Calculated properties

gaseous Ti(SiMe3)Cl3 by PBE0-D3(BJ) → interatomic distance between the central titanium atom and the silicon atom of the ligand 2.562 Å, interatomic distance between the central titanium atom and the chlorine atom of the ligand 2.183 Å, intrinsic atomic orbital charge on the central Ti 1.05 e, Bader charge of the central Ti atom 1.67 e